Computed values

Crystal, Case, Theory, Remark, Result
InGaZnO₄ in the amorphous phase, "O atom (bonded to 1 In, 1 Ga and 1 Zn; 3.26 Å from the defect) at an O vacancy (charge 0; the missing O was bonded to 3 In and 1 Ga; nearest metals In at 1.7 Å, In at 2.2 Å, Ga at 2.2 Å, In at 2.3 Å and Ga at 3.5 Å)", HSE06 on r²SCAN geometries, such values missed their lab check; a learned potential made the glass; it may ionize in a larger cell, quadrupole coupling C_Q of ¹⁷O 5.32 MHz
amorphous In-Ga-Zn oxide (In:Ga:Zn = 1:3:6), "O atom (bonded to 1 Ga and 2 Zn; 2.89 Å from the defect) at an O vacancy holding one H (charge -1; as H on metal; the missing O was bonded to 1 In and 2 Zn; nearest metals Zn at 1.8 Å, In at 2.1 Å, Zn at 2.8 Å, Zn at 2.8 Å and Zn at 3.0 Å)", DFT (r2SCAN), "such values missed their lab check; a learned potential made the glass; it may ionize in a larger cell; metals trap two of the electrons, and in HSE06 such forms are almost never as stable as charge +1", quadrupole coupling C_Q of ¹⁷O 2.22 MHz; field-gradient asymmetry η 0.54
a-InGaZnO (In:Ga:Zn = 5:1:6), "O atom (bonded to 1 In, 1 Ga and 1 Zn; 3.42 Å from the defect) at interstitial H (charge +1; as a hydroxyl; nearest metals Zn at 2.3 Å, In at 2.4 Å, In at 2.5 Å, Zn at 2.6 Å and In at 3.0 Å)", DFT (r2SCAN), such values missed their lab check; a learned potential made the glass, quadrupole coupling C_Q of ¹⁷O 4.97 MHz; field-gradient asymmetry η 0.29
a-InGaZnO (In:Ga:Zn = 3:1:2), "O atom (bonded to 3 In and 1 Zn at 2.14 to 2.21 Å), defect-free, quenched sample 4", DFT (r2SCAN), such values missed their lab check; a learned potential made the glass, quadrupole coupling C_Q of ¹⁷O -2.79 MHz; field-gradient asymmetry η 0.77
a-InGaZnO (In:Ga:Zn = 1:1:2), "O atom (bonded to 1 Ga and 3 Zn; 2.90 Å from the defect) at an O vacancy (charge +2; the missing O was bonded to 1 In, 1 Ga and 2 Zn; nearest metals Zn at 1.7 Å, In at 2.3 Å, Ga at 2.5 Å, Zn at 3.1 Å and Zn at 3.3 Å)", HSE06 on r²SCAN geometries, such values missed their lab check; a learned potential made the glass; includes a lasting rearrangement of the glass, quadrupole coupling C_Q of ¹⁷O 2.82 MHz
a-InGaZnO (In:Ga:Zn = 2:1:1), "O atom (neighbours Ga at 1.91 Å (which has 4 O), Zn at 1.96 Å (4 O), In at 2.24 Å (6 O), In at 2.33 Å (6 O); 2.3 Å from the defect) at an O vacancy (charge +2; the missing O was bonded to 1 In and 2 Ga; nearest metals In at 2.0 Å, Ga at 2.6 Å, Ga at 2.7 Å, Zn at 3.1 Å and Zn at 3.3 Å)", LAK on r²SCAN geometries, "such values missed their lab check; a learned potential made the glass; the sign means little, as η is near 1", quadrupole coupling C_Q of ¹⁷O 3.50 MHz; field-gradient asymmetry η 0.98
amorphous In-Ga-Zn oxide (In:Ga:Zn = 2:1:2), "O atom (bonded to 2 In and 2 Zn; 3.20 Å from the defect) at an O vacancy (charge +2; the missing O was bonded to 2 Ga and 1 Zn; nearest metals Zn at 2.1 Å, Ga at 2.3 Å, Ga at 2.8 Å, Zn at 3.1 Å and In at 3.1 Å)", DFT (r2SCAN), such values missed their lab check; a learned potential made the glass, quadrupole coupling C_Q of ¹⁷O -3.14 MHz; field-gradient asymmetry η 0.28
amorphous In-Ga-Zn oxide (In:Ga:Zn = 5:1:3), "O atom (bonded to 2 In, 1 Ga and 1 Zn at 2.05 to 2.13 Å), defect-free, quenched sample 3", DFT (r2SCAN), such values missed their lab check; a learned potential made the glass, quadrupole coupling C_Q of ¹⁷O 2.72 MHz; field-gradient asymmetry η 0.83